gas-phase reaction between NiCl₂ and GeH₃ yielding NiCl and GeH₃Cl by abstraction | PBE0-D3(BJ)//ωB97X-D3(BJ) (remark: the same calculation in ωB97M-V missed its lab check on transition metals' reaction enthalpies) | ΔH_rxn at 298 K -45.1 kJ mol⁻¹
wurtzite BeO (space group P63mc), Fe on Be's site | HSE06 | Fe–O nearest-neighbour bond length for charge -1 1.96 Å | iron displacement from the lattice site in the -1 charge state 0.02 Å | Fe–O nearest-neighbour bond length for charge -2 1.95 Å | iron displacement from the lattice site in the -2 charge state 0.21 Å | Fe–O nearest-neighbour bond length for charge -3 1.89 Å | iron displacement from the lattice site in the -3 charge state 0.32 Å
wet chemical oxidation of the Si-Si bond in silicon (cluster model SiH(SiH₃)₂-SiH₃) by aqueous HO₂⁻, 2 further explicit waters, etchant at 1 mol/L, multistep oxidation | ωB97M-V/C-PCM//B3LYP-D4 (remark: this method missed its lab check) | relative Gibbs energy of the pre-reactive complex (25 °C, separated reactants as zero) 27.5 kJ mol⁻¹ | G(TS1) − G(separated reactants) for Si–O formation at 25 °C 29.2 kJ mol⁻¹ | Gibbs free energy of the intermediate (bond intact) relative to the separated reactants at 25 °C 14.6 kJ mol⁻¹ | ΔG(25 °C) for separated reactants → TS2 (Si–Si and O–O cleavage with Si–O formation and H transfer) 44.1 kJ mol⁻¹ | ΔG(separated reactants → product complex) at 25 °C -488.6 kJ mol⁻¹
amorphous oxide of Ga and Zn in the atomic ratio 5:1, Ga atom (bonded to 4 O at 1.78 to 1.89 Å), defect-free, quenched sample 7 | r²SCAN with semicore states (remark: such values missed their lab check; a learned potential made the glass) | nuclear quadrupole coupling constant C_Q of ⁷¹Ga -15.3 MHz